Calculated properties

Calculations on an isolated slab with 2 metal-atom layers built from bulk ferroelectric Pca21 HfO2 in the (100) orientation (polar axis along c, 2 H2O adsorbed on each surface per 25 Å² cell) with r2SCAN+rVV10 (remark: not checked against measurements) yield a mean bond length in cation layer 1 (counted from the surface, mean of both faces) of 2.125 Å. With r2SCAN+rVV10, we obtain for an isolated slab with 5 metal-atom layers built from bulk ferroelectric Pca21 Hf0.5Zr0.5O2 in the (111) orientation (c-axis polarization, alternating hafnium and zirconium planes, HCl uptake of 1 per 45 Å² per side) (remark: not checked against measurements) a mean bond length in cation layer 1 (counted from the polarization's positive face) of 2.134 Å, a mean bond length in cation layer 2 (counted from the polarization's positive face) of 2.132 Å, a mean bond length in cation layer 3 (counted from the polarization's positive face) of 2.128 Å, a mean bond length in cation layer 4 (counted from the polarization's positive face) of 2.128 Å and a mean bond length in cation layer 5 (counted from the polarization's positive face) of 2.140 Å. Calculations on an unsupported (110) nanosheet comprising 8 cationic layers of m-ZrO2 (P21/c) (H2O uptake: 3 per 39 Å² per face) with r2SCAN+rVV10 (remark: not checked against measurements) yield a mean bond length in cation layer 1 (counted from the surface, mean of both faces) of 2.142 Å, a mean bond length in cation layer 2 (counted from the surface, mean of both faces) of 2.144 Å, a mean bond length in cation layer 3 (counted from the surface, mean of both faces) of 2.146 Å and a mean bond length in cation layer 4 (counted from the surface, mean of both faces) of 2.146 Å. Calculations on a free-standing (101)-cut membrane of rutile-structured TiO2 (P42/mnm) comprising 6 cationic layers (pristine surface) with r2SCAN+rVV10 (remark: not checked against measurements) yield a mean bond length in cation layer 1 (counted from the surface, mean of both faces) of 1.877 Å, a mean bond length in cation layer 2 (counted from the surface, mean of both faces) of 1.942 Å and a mean bond length in cation layer 3 (counted from the surface, mean of both faces) of 1.950 Å.